Computed values

Q: What does LAK on r²SCAN geometries give for a Zn atom (bonded to 4 O; 3.71 Å from the defect) at an O vacancy (charge 0; the missing O was bonded to 2 Ga and 1 Zn; nearest metals Ga at 1.7 Å, Zn at 1.9 Å, Ga at 2.9 Å, Ga at 3.0 Å and Ga at 3.6 Å) in a-GaZnO (Ga:Zn = 1:1) (remark: such values missed their lab check; a learned potential made the glass; includes a lasting rearrangement of the glass)?
A: The C_Q (e²qQ/h) of ⁶⁷Zn is 21.2 MHz.

Task: estimate the r²SCAN with semicore states result for a Zn atom (bonded to 4 O at 1.97 to 2.09 Å) in amorphous In-Ga-Zn oxide (In:Ga:Zn = 1:3:6) (defect-free, quenched sample 8) (remark: such values missed their lab check; a learned potential made the glass).
Answer: C_Q (e²qQ/h) of ⁶⁷Zn 19.4 MHz

Task: estimate the r²SCAN result for a Zn atom (bonded to 4 O; 3.98 Å from the defect) at an O vacancy (charge 0; the missing O was bonded to 4 Zn; nearest metals Zn at 1.3 Å, Zn at 1.7 Å, Zn at 1.8 Å, Zn at 2.9 Å and Zn at 3.5 Å) in a-GaZnO (Ga:Zn = 1:5) (remark: such values missed their lab check; a learned potential made the glass).
Answer: C_Q (e²qQ/h) of ⁶⁷Zn 31.1 MHz and quadrupolar asymmetry 0.25

Task: estimate the LAK on r²SCAN geometries result for a Zn atom (bonded to 4 O at 1.88 to 2.04 Å) in a-InZnO (In:Zn = 1:3) (melt-quench model no. 6, without defects) (remark: such values missed their lab check; a learned potential made the glass).
Answer: C_Q (e²qQ/h) of ⁶⁷Zn 17.0 MHz

Q: What does LAK on r²SCAN geometries give for a Zn atom (bonded to 5 O at 1.98 to 2.26 Å) in a-GaZnO (Ga:Zn = 1:2) (melt-quench model no. 4, without defects) (remark: such values missed their lab check; a learned potential made the glass)?
A: The C_Q (e²qQ/h) of ⁶⁷Zn is 10.7 MHz.

Q: What does HSE06 on r²SCAN geometries give for a Zn atom (bonded to 4 O; to 5 O without the defect; 3.50 Å from the defect) at interstitial H (charge -1; as H on metal; nearest metals Zn at 1.7 Å, Zn at 1.7 Å, Zn at 2.6 Å, In at 2.6 Å and In at 3.3 Å) in amorphous In-Zn oxide (In:Zn = 1:5) (remark: such values missed their lab check; a learned potential made the glass; usually not the lowest form at this charge)?
A: The C_Q (e²qQ/h) of ⁶⁷Zn is 19.3 MHz.

Task: estimate the LAK on r²SCAN geometries result for a Zn atom (bonded to 5 O; 3.24 Å from the defect) at interstitial H (charge -1; as a hydroxyl; nearest metals Ga at 2.4 Å, Zn at 2.5 Å, Ga at 2.8 Å, In at 2.8 Å and Zn at 3.0 Å) in amorphous multicomponent oxide with In, Ga and Zn cations in a mole ratio of 1:4:1 (remark: such values missed their lab check; a learned potential made the glass; metals trap two of the electrons, and in HSE06 such forms are almost never as stable as charge +1).
Answer: C_Q (e²qQ/h) of ⁶⁷Zn 28.4 MHz

Q: What does HSE06 on r²SCAN geometries give for a Zn atom (bonded to 4 O; 2.85 Å from the defect) at an O vacancy holding one H (charge +1; as H on metal; the missing O was bonded to 2 In and 2 Zn; nearest metals Zn at 1.9 Å, In at 2.0 Å, Zn at 2.3 Å, In at 2.4 Å and Zn at 3.3 Å) in amorphous In-Zn oxide (In:Zn = 1:2) (remark: such values missed their lab check; a learned potential made the glass)?
A: The C_Q (e²qQ/h) of ⁶⁷Zn is 29.9 MHz.

Task: estimate the HSE06 on r²SCAN geometries result for a Zn atom (bonded to 4 O; 3.93 Å from the defect) at interstitial H (charge +1; as a hydroxyl; nearest metals Zn at 2.3 Å, Ga at 2.6 Å, Ga at 2.7 Å, In at 2.9 Å and Zn at 2.9 Å) in amorphous multicomponent oxide with In, Ga and Zn cations in a mole ratio of 1:1:4 (remark: such values missed their lab check; a learned potential made the glass).
Answer: C_Q (e²qQ/h) of ⁶⁷Zn 20.5 MHz

Q: What does r²SCAN with semicore states give for a Zn atom (bonded to 5 O at 1.97 to 2.46 Å) in amorphous multicomponent oxide with In, Ga and Zn cations in a mole ratio of 2:1:2 (melt-quench model no. 7, without defects) (remark: such values missed their lab check; a learned potential made the glass)?
A: The C_Q (e²qQ/h) of ⁶⁷Zn is -19.0 MHz.

Task: estimate the LAK on r²SCAN geometries result for a Zn atom (bonded to 4 O at 1.90 to 2.00 Å) in amorphous multicomponent oxide with In, Ga and Zn cations in a mole ratio of 5:1:3 (melt-quench model no. 6, without defects) (remark: such values missed their lab check; a learned potential made the glass).
Answer: C_Q (e²qQ/h) of ⁶⁷Zn -19.5 MHz

Q: What does LAK on r²SCAN geometries give for a Zn atom (bonded to 4 O at 1.90 to 2.19 Å) in a-InZnO (In:Zn = 2:1) (melt-quench model no. 3, without defects) (remark: such values missed their lab check; a learned potential made the glass)?
A: The C_Q (e²qQ/h) of ⁶⁷Zn is 29.6 MHz.

Task: estimate the LAK on r²SCAN geometries result for a Zn atom (bonded to 4 O; 3.76 Å from the defect) at an O vacancy (charge 0; the missing O was bonded to 2 Ga and 2 Zn; nearest metals Zn at 2.1 Å, Ga at 2.2 Å, Ga at 2.2 Å, Zn at 2.3 Å and Ga at 3.5 Å) in a-GaZnO (Ga:Zn = 2:1) (remark: such values missed their lab check; a learned potential made the glass).
Answer: C_Q (e²qQ/h) of ⁶⁷Zn -23.5 MHz

Q: What does HSE06 on r²SCAN geometries give for a Zn atom (bonded to 4 O; 3.35 Å from the defect) at interstitial H (charge -1; as H on metal; nearest metals Ga at 1.6 Å, Ga at 2.7 Å, Ga at 2.9 Å, Zn at 3.2 Å and Zn at 3.4 Å) in amorphous multicomponent oxide with In, Ga and Zn cations in a mole ratio of 1:2:1 (remark: such values missed their lab check; a learned potential made the glass; usually not the lowest form at this charge)?
A: The C_Q (e²qQ/h) of ⁶⁷Zn is 28.4 MHz.

Task: estimate the LAK on r²SCAN geometries result for a Zn atom (bonded to 5 O at 1.95 to 2.50 Å) in amorphous multicomponent oxide with In, Ga and Zn cations in a mole ratio of 2:1:3 (melt-quench model no. 4, without defects) (remark: such values missed their lab check; a learned potential made the glass).
Answer: C_Q (e²qQ/h) of ⁶⁷Zn 17.9 MHz

Task: estimate the r²SCAN result for a Zn atom (bonded to 3 O and 1 H; to 4 O without the defect; 1.79 Å from the defect) at an O vacancy with one H 2.2 Å away (charge -1; as H on metal; the missing O was bonded to 2 Ga and 1 Zn; the metals nearest to the vacant site are Ga at 1.6 Å, Ga at 1.7 Å, Zn at 2.4 Å, Ga at 3.0 Å and Ga at 3.1 Å) in a-GaZnO (Ga:Zn = 5:1) (remark: such values missed their lab check; a learned potential made the glass; metals trap two of the electrons).
Answer: C_Q (e²qQ/h) of ⁶⁷Zn -24.7 MHz and quadrupolar asymmetry 0.63